First-principles data

crystal; symmetry; case; functional; result; observed
tetragonal TaRh; P4/mmm; -; r2SCAN, from the Fermi surface; mean free-carrier plasma frequency ω_pl 7.48 eV; -
orthorhombic Sr4CoNbO8; Cmmm; (0 1 0)-oriented surface, no spin; DFT-r2SCAN; ionisation energy 3.05 eV; -
rhombohedral ordered LiTa0.5Nb0.5O3; R3; indium dopant on a niobium site; the study of a defect (r2SCAN, along one configuration coordinate); "defect emission linewidth (FWHM) at T = 300 K 0.73 eV; total Huang-Rhys (HR) factor of the defect centre 26.2"; -
cubic HfO2; Fm-3m; start: HSE06; G0W0@HSE06 with spin-orbit coupling; calculated E_g 6.24 eV; HfO2 (phase not stated): band gap 6.0 eV (gate dielectric)